DFT results

| crystal | symmetry | functional | effective mass of electrons [m_e] |
|---|---|---|---|
| Ca₃In₂As₄ | C2/c | r2SCAN+rVV10 | 0.52 |